Task: estimate the r²SCAN ΔSCF on r²SCAN+rVV10 geometries result for a C atom (bonded to 2 H and 2 C; C-C 1.51 to 1.53 Å) of intact adsorbed BuOH on dried amorphous SiO2 surface with strained, exposed Si and a free OH density of 1.4 nm⁻² (coverage 0.69 per nm²) (remark: its lab check passed, but had no case like this; one small patch, and a learned potential made the glass; the surface is metastable, as it has a lower form).
Answer: C 1s core-electron binding energy (CEBE) from the adsorbate-free substrate's vacuum level on a scale anchored to one measured line 291.48 eV

Task: estimate the r²SCAN+rVV10 result for tricarbonyl(1,3-cyclohexadiene)ruthenium adsorbed on a full inhibitor layer of bis(dimethylamino)dimethylsilane (bound by SiMe2(NMe2)2 → SiC6H17N2* + ½ H2; 1.9 per nm²) on Ru(0001) (clean surface) (1.57 nm² cell) (remark: it binds more strongly between the inhibitors).
Answer: minimum molecule–inhibitor H–H distance 2.21 Å, vertical position of the precursor's Ru atom relative to the topmost non-hydrogen atom of the unperturbed layer, positive above 1.9 Å and q_Bader of the adsorbed molecule -0.03 e

Q: What does LDA on r²SCAN+rVV10 geometries give for a free-standing (101) film of 8 cation layers cut from polar orthorhombic (Pmn21) HfO2 (indexed on a 3.4 × 5.1 × 3.8 Å cell, bare, faces named by its polarization as cut) (remark: not checked against measurements)?
A: The ΔE_bulk of the parent phase relative to the m-phase (P21/c) is 101.0 meV per cation.

Task: estimate the HSE06 (partly with r²SCAN force constants) + T-matrix and Boltzmann transport result for Bi on Si's site in diamond cubic Si in Fd-3m (charge +1, no free-carrier scattering, 1e20 defects/cm³) (remark: the same calculation in r2SCAN missed its lab check on dopants that give free carriers; from a small supercell, whose images affect the defect strongly).
Answer: lattice thermal conductivity at 300 K with a boundary scattering length of 20 nm 13.8 W/m-K, lattice thermal conductivity at 300 K with a boundary scattering length of 100 nm 26.7 W/m-K and lattice thermal conductivity at 300 K with a boundary scattering length of 1000 nm 38.1 W/m-K

Task: estimate the LAK on r²SCAN geometries result for a Zn atom (bonded to 4 O; 2.98 Å from the defect) at an O vacancy holding two H (charge +2; as one H on metal and a hydroxyl; the missing O was bonded to 1 In, 1 Ga and 1 Zn; nearest metals In at 2.0 Å, Ga at 2.0 Å, Zn at 2.5 Å, Zn at 2.9 Å and Ga at 2.9 Å) in non-crystalline InGaZnO4 formed by cooling at 3 kelvin per picosecond (remark: such values missed their lab check; a learned potential made the glass).
Answer: nuclear quadrupole coupling constant C_Q of ⁶⁷Zn 30.6 MHz

Q: What does LC-ωPBE-D3(BJ)/SMD//B3LYP-D4 give for the aqueous cleavage of the Si-N bond of SiF3-N(SiH3)2 (a cluster model of silicon nitride) by water (helped by F⁻) (3 further explicit waters, etchant at 1 mol/L, associative path) (remark: this method missed its lab check)?
A: The G(reactant complex) − G(separated reactants) at 25 °C is 40.9 kJ mol⁻¹, the free energy of intermediate 1 (adduct) at 25 °C with respect to the separated reactants is -27.3 kJ mol⁻¹, the Gibbs free energy change ΔG on going from the separated reactants to the second TS (Si–O bond formation) at 25 °C is -6.6 kJ mol⁻¹, the G_rel of intermediate 2 (adduct, 25 °C, reference: reactants at infinite separation) is -14.8 kJ mol⁻¹, the ΔG(separated reactants → adduct IM3) at 25 °C is 24.9 kJ mol⁻¹ and the G_TS4 − ΣG(isolated reactants) at 25 °C (cleavage of the Si–F bond and transfer of H) is 35.2 kJ mol⁻¹.

Q: What does optB88-vdW//rev-vdW-DF2 give for the NiSi(110) surface in Pnma (outer planes as cut: Ni2/Si/Si/Ni at depths of 0.0/0.5/0.9/1.4 Å, axes: 5.2 × 3.4 × 5.6 Å) (remark: not checked against measurements)?
A: The electron work function is 4.75 eV.
In the lab, NiSi (Pnma) shows a work function of 4.84 eV.

Task: estimate the PBE0-D3(BJ)/SMD//B3LYP-D4 with no outer waters and a literature proton hydration energy result for the aqueous equilibrium [Zn(C6H5O7)(H2O)3]⁻ ⇌ [Zn(C6H5O7)(OH)(H2O)]²⁻ + H2O + H⁺ (ligand, in any protonation state: citrate) (remark: the same calculation in ωB97M-V/SMD missed its lab check; the method's mean absolute error on like measurements is 4.1 log units).
Answer: pK_a at 25 °C 11.3

Task: estimate the RPBE result for interstitial O at the metastable form of the coincidence interface of tetragonal MoSi2(110) with O-terminated α-quartz SiO2(0001) (one solute atom per 1.59 nm², matched at 9:7 surface cells, rotated by 19°, SiO2 strained by 4.4% and 4%) (remark: the same calculation in r2SCAN missed its lab check; an idealized interface, with no sites tried inside the SiO2; the partner has distorted; the clean interface may be only metastable; the conductor would break within itself first; the fracture surfaces are metastable; the bare oxygen-rich face may have a lower form).
Answer: Rice-Wang change in work of separation per solute atom, solute on the MoSi2 fracture surface (negative if embrittling) 0.71 eV

Task: estimate the HSE06-D3(BJ)//r²SCAN+rVV10 result for the etch step (*Si)2(*SiCl)GeCl + H(g) → (*Si)2GeHCl + *SiCl• (H• breaking the Ge-Si dimer bond, from the Ge side) on Si0.5Ge0.5(100)-(2×1) with one Cl per dimer atom (at a site where one Ge atom starts bonded to Cl at 2.16, Si at 2.40, Si at 2.41, Si at 2.46 Å, 1.22 nm² cell) (remark: not checked against measurements; one random arrangement of the alloy).
Answer: reaction energy from the separated reactants to the product, at the best site found -1.09 eV

Q: What does r²SCAN + Boltzmann transport with a constant mean free path give for Cu4RbSe3 in P4/mmm (r2SCAN structure) (remark: not checked against measurements)?
A: The orbital MR (B ⊥ I, Bλ = 100 T nm, three-axis average) is 0.79 %, the orbital MR (B ⊥ I, Bλ = 1000 T nm, three-axis average) is 34 %, the three-axis-averaged longitudinal orbital magnetoresistance at Bλ = 100 T·nm is 0.24 % and the three-axis-averaged longitudinal orbital magnetoresistance at Bλ = 1000 T·nm is 3.3 %.

Task: estimate the r²SCAN + Boltzmann transport with a constant mean free path result for C14 Os2Y in P63/mmc (r2SCAN structure) (remark: not checked against measurements).
Answer: orbital MR (B ⊥ I, Bλ = 100 T nm, three-axis average) 1.6 %, orbital MR (B ⊥ I, Bλ = 1000 T nm, three-axis average) 48 %, three-axis-averaged longitudinal orbital magnetoresistance at Bλ = 100 T·nm 0.58 % and three-axis-averaged longitudinal orbital magnetoresistance at Bλ = 1000 T·nm 13 %

Q: What does PBE0-D3(BJ)//ωB97X-D3(BJ) give for the gas-phase dissociative electron attachment e⁻ + ScCl2I → ScCl2⁻ + I (remark: not checked against measurements)?
A: The thermodynamic threshold energy at 0 K is 2.27 eV.

Task: estimate the r²SCAN on r²SCAN+rVV10 geometries result for a C atom (in C2H6N; bonded to 3 H and N; one of 2 alike) of reacted Ta(NMe2)5 (split into C8H24N4Ta (on Al and O) and C2H6N (on Al)) on bare (0001) surface of α-Al2O3 (coverage 0.73 per nm²) (remark: other products may be lower).
Answer: ground-state Bader charge of C 0.47 e, Bader charge on core-ionised C, counting the hole's positive charge -0.73 e and change in adsorbate Bader electron population from the ground state to the core-hole state (overestimates electron transfer) 0.10

Task: estimate the r2SCAN result for an O vacancy holding one H in amorphous Ga-Zn oxide (Ga:Zn = 2:1) (charge 0, with H bonded to Ga at 1.63 Å, Zn at 1.66 Å, and 2.55 Å from the nearest O) (remark: a learned potential made the glass).
Answer: Bader charge on H -0.46 e

Q: What does dielectric-dependent range-separated hybrid r²SCAN give for Mo interstitial inside the layer of free-standing monolayer 2H-WSe2 (remark: such values missed their lab check)?
A: The (2+/+) level relative to the valence band maximum is 0.11 eV, the (2+/+) level's depth below the conduction band minimum is 2.46 eV and the (+2/+1) charge transition level relative to the vacuum level is -5.65 eV.

Q: What does DD-r²SCAN give for carbon substituting for nitrogen in β-Si3N4 in P63/m (in its lowest form at each charge) (remark: not checked against measurements)?
A: The relaxation volume of the defect with charge +1, electron chemical potential at the VBM is 1.4 Å³, the relaxation volume (charge state +1, electron reservoir at the CBM) is 3.7 Å³, the dE_f/dε_∥ ((001) biaxial strain, tension positive, charge state +1, E_F = E_VBM) is -246 meV/% and the strain derivative of the defect formation energy under uniaxial tension along [100], charge state +1, Fermi level at the VBM is -71 meV/%.

Task: estimate the r²SCAN+rVV10 + SOC result for Pd adatom on free-standing monolayer 2H-MoS2 (remark: such values missed their lab check).
Answer: (+/0) level relative to the valence band maximum -0.21 eV, (+/0) level's depth below the conduction band minimum 1.94 eV and (+1/0) charge transition level relative to the vacuum level -6.34 eV

Task: estimate the r2SCAN result for an In atom (bonded to 6 O; to 5 O without the defect; 3.98 Å from the defect) at interstitial H (charge -1; as H on metal; nearest metals In at 1.9 Å, In at 1.9 Å, In at 2.1 Å, In at 3.0 Å and In at 3.2 Å) in amorphous In-Zn oxide (In:Zn = 5:1) (remark: not checked against measurements; a learned potential made the glass; usually not the lowest form at this charge; without the cell's charged background, about 0.2 eV higher per unit of positive charge; with the core hole its sign may differ).
Answer: initial-state contribution to the In 1s binding energy shift from the average over In atoms in the defect-free film 0.07 eV and initial-state chemical shift of the In 1s XPS binding energy from the same atom's defect-free value -0.18 eV

Q: What does scalar-relativistic r²SCAN give for an isolated pair of neutral Be and S atoms (lowest electronic state found, spin-unrestricted)?
A: The N↑ − N↓ at 1.3 Å separation is 0.00, the N↑ − N↓ at 1.4 Å separation is 0.00 and the N↑ − N↓ at 1.5 Å separation is 0.00.

Q: What does transition-state theory on rev-vdW-DF2//r²SCAN+rVV10 give for the reaction C6H9* + H2O → hexyne + OH* at a full inhibitor layer of 3-hexyne (bound by hexyne → C6H9* + ½ H2; 3.3 per nm²) on Mo(110) (clean surface) (1.54 nm² cell, gas at 10 Pa) (remark: r2SCAN+rVV10 missed its lab check on layers' densities and losses; the loss may only thin the layer)?
A: The log10 of net reaction events per site per second at 150 °C, disregarding competing reactions is -5.4, the log10 of net reaction events per site per second at 250 °C, disregarding competing reactions is -2.8, the log10 of net reaction events per site per second at 350 °C, disregarding competing reactions is -1.1 and the log10 of net reaction events per site per second at 450 °C, disregarding competing reactions is 0.0.

Task: estimate the rev-vdW-DF2 result for the reaction Al(CH3CH(CH2)CH3)2I* → Al(CH3CH(CH2)CH3)I* + CH3CH(CH2)CH3* on Al-terminated θ-CuAl2(001) (remark: this method missed its lab check; an earlier saddle may be higher; no saddle was found on the path).
Answer: E_max(proposed path) − E(adsorbed reactant) 0.32 eV and peak energy of the proposed reaction pathway with respect to the gaseous reactant -1.38 eV

Task: estimate the RPBE//rev-vdW-DF2 result for the elementary step CF3C(O)CC(CF3)O* + * → CC(CF3)O* + CF3CO* on Ir(111) (remark: not checked against measurements).
Answer: ΔE_rxn (species adsorbed separately) -0.24 eV

Task: estimate the HSE06-D3(BJ)//r²SCAN+rVV10 with a ωB97M-V cluster correction result for the reaction SiHCl3(g) → SiCl3* + H* (dissociative adsorption) at the two atoms of one dimer (bare Ge and bare Ge) on H/Ge(001)-(2×1), H-covered everywhere but the reaction site (2.56 nm² cell) (remark: r2SCAN+rVV10 missed its lab check on barriers).
Answer: E_a from the adsorbed state 0.78 eV, saddle-point energy relative to the separated reactants 0.23 eV, backward reaction barrier 2.27 eV and overall kinetic barrier (largest cumulative energy climb between any state and a later one) 0.78 eV

Q: What does r2SCAN give for interstitial P in YAG (Y3Al5O12) in Ia-3d?
A: The nearest-neighbor P-O distance (charge state +5) is 1.52 Å, the nearest-neighbor P-O distance (charge state +3) is 1.58 Å, the nearest-neighbor P-O distance (charge state +1) is 1.62 Å and the nearest-neighbor P-O distance (charge state -1) is 1.83 Å.

Task: estimate the r²SCAN+rVV10 result for the reaction O-H* + Mo(NtBu)2(NMe2)2 → O-Mo(NtBu)(NHtBu)(NMe2)2* (Mo(NtBu)2(NMe2)2 = bis(tert-butylimido)bis(dimethylamido)molybdenum) on hydroxylated (-111) surface of monoclinic ZrO2, with 4.5 bridging OH groups per nm² (1.33 nm² cell) (remark: the product is barely a minimum).
Answer: H-N distance of the bond formed in the reaction, in the product geometry 1.10 Å and Mo-O distance of the bond formed in the reaction, in the product geometry 2.19 Å

Task: estimate the r²SCAN+rVV10 result for the reaction AlMe2(OiPr) → AlMe(OiPr)* + Me* (AlMe2(OiPr) = isopropoxodimethylaluminium) at a full inhibitor layer of butanethiol (bound by BuSH → C4H9S* + ½ H2; 6.1 per nm²), less one molecule per cell, on Cu(111) (clean surface) (1.48 nm² cell).
Answer: Bader atomic charge of the Al atom taking part in the reaction, at the transition state 2.38 e and Bader atomic charge of the C atom taking part in the reaction, at the transition state -0.61 e

Q: What does PBE0-D3(BJ) give for gaseous SiMe3(NCO)?
A: The Si-C bond length (central atom to ligand) is 1.863 Å, the Si-N bond length (central atom to ligand) is 1.729 Å, the IAO partial charge of the central Si atom is 1.33 e and the Bader partial charge on the Si centre is 2.95 e.

Task: estimate the rev-vdW-DF2 result for the reaction 5/6 NbSi2(s) + Nb(CH3)3Cl2(g) → 11/6 NbC(s) + 7/6 SiC(s) + 1/2 SiCl4(g) + 9/2 H2(g) (remark: this method missed its lab check, putting depositions too far uphill).
Answer: ZPE-uncorrected reaction energy (electronic energies only) -1.34 eV, Δ_rG at 200 °C, p_i = 1 bar for every gas -3.97 eV, Δ_rG at 300 °C, p_i = 1 bar for every gas -4.34 eV and Δ_rG at 400 °C, p_i = 1 bar for every gas -4.73 eV

Task: estimate the ωB97M-V//r²SCAN+rVV10 result for the reaction O-H* + MoO2Cl2 → O-MoO2Cl* + HCl at a full inhibitor layer of ethanol (bound by EtOH + OH* → C2H5O* + H2O; 4.7 per nm²), less one molecule per cell, on a-Ta2O5 with a surface OH coverage of 4.7 per nm² (1.27 nm² cell) (remark: not checked against measurements; from a constrained structure, not a true saddle; one patch of a glass that a learned potential made; the products lie above the transition state; the slab has a lower form).
Answer: E_TS − E(separated reactants) -0.59 eV and E_TS(inhibited) − E_TS(uninhibited), each at its best site 0.52 eV

Q: What does r²SCAN+rVV10 give for the reaction [CH3O]* + Ru(EtCp)2 → EtCp* + [CH3O]Ru(EtCp)* (Ru(EtCp)2 = bis(ethylcyclopentadienyl)ruthenium) at a full inhibitor layer of trimethoxy(phenyl)silane (bound by SiPh(OMe)3 → SiC8H11O2* + CH3O*; 1.1 per nm²), less one molecule per cell, on TiN (100), bare (1.78 nm² cell) (remark: not checked against measurements; the separated products may be too high)?
A: The net reaction energy with reactants and products at infinite separation is 2.54 eV.

Q: What does rev-vdW-DF2 give for RhCl adsorbed on Rh(111) already carrying 6.0 O adatoms per square nanometre (1.01 nm² cell)?
A: The net Bader charge of the adsorbate is 0.09 e, the adsorption-induced work function change is -0.33 eV and the highest unscaled harmonic adsorbate frequency ω_max is 287 cm^-1.